gaseous In(CF3)Cl2 was studied in PBE0-D3(BJ), where its distance from the central In to the ligand C atom equals 2.210 Å, its distance from the central In to the ligand Cl atom equals 2.304 Å, its intrinsic atomic orbital charge on the central In equals 0.96 e and its Q_Bader of the central In equals 1.51 e.
gaseous InMe2(NEt2)⁻ (doublet, anion of: (diethylamido)dimethylindium) was studied in ωB97X-D3(BJ), where its centre-to-ligand In–C distance equals 2.220 Å, its R_In–N equals 2.156 Å, its ∠C–In–C equals 110 degrees, its smallest carbon–indium–nitrogen angle equals 103 degrees and its ∠(C–In–N)_max equals 108 degrees.
an intermediate complex in the ligand exchange In(CH3)3 + AlH3 → InH(CH3)2 + AlH2(CH3) in the gas phase (in the singlet state, with the new bonds and those yet to be cleaved) was studied in ωB97X-D3(BJ), where its length of the In–C bond that is cleaved in the reaction equals 2.48 Å, its MBO of the In–C bond that breaks in the reaction equals 0.36, its length of the Al–H bond that is cleaved in the reaction equals 1.74 Å, its MBO of the Al–H bond that breaks in the reaction equals 0.53, its indium–hydrogen distance for the bond that the reaction forms equals 1.90 Å and its In-H MBO (bond formed on reaction) equals 0.40.
Within ωB97X-D3(BJ), gaseous InMe(NH2)⁻ (singlet, anion of: amido(methyl)indium) (remark: a structure keeps a stray imaginary mode) is found to have a R_In–C of 2.286 Å, a R_In–N of 2.137 Å and an angle subtended at In by C and N of 92 degrees.
Within ωB97X-D3(BJ), gaseous InMe(OH2)⁺ (doublet, cation of: aqua(methyl)indium) is found to have a R_In–C of 2.241 Å, a R_In–O of 2.400 Å and an angle subtended at In by C and O of 97 degrees.
gaseous InMe3(thf) (name: trimethyl(tetrahydrofuran)indium) was studied in ωB97X-D3(BJ), where its centre-to-ligand In–C distance equals 2.160 Å, its R_In–O equals 2.388 Å, its θ_min(C–In–C) equals 118 degrees, its largest ∠C–In–C equals 120 degrees, its smallest carbon–indium–oxygen angle equals 94 degrees and its ∠(C–In–O)_max equals 96 degrees.
Within ωB97X-D3(BJ), gaseous InMe2(Me-amd) (name: (N,N'-dimethylacetamidinato)dimethylindium) is found to have a centre-to-ligand In–C distance of 2.144 Å, a centre-to-ligand In–N distance of 2.222 Å, a ∠C–In–C of 131 degrees, an angle subtended at In by C and N of 111 degrees and a ∠N–In–N of 60 degrees.
gaseous InMeF2⁻ (doublet, anion of: difluoro(methyl)indium) was studied in ωB97X-D3(BJ), where its R_In–C equals 2.212 Å, its centre-to-ligand In–F distance equals 2.049 Å, its angle subtended at In by C and F equals 106 degrees and its ∠F–In–F equals 103 degrees.